With r2SCAN+rVV10, we obtain for P63/mmc Tc(10-11) on F-43m ZnS(110) (remark: this method failed a lab check: work of separation) a separation work of 2.39 J m⁻².